B-Ta2O5, As incorporated on the O sublattice, 8f site, 2-fold Ta coordination, ⟨d⟩ = 1.92 Å by hybrid DFT (HSE06) => distance from the As atom to its nearest neighbour, O (charge +7) 1.78 Å, displacement of the As atom from the lattice site (charge +7) 2.12 Å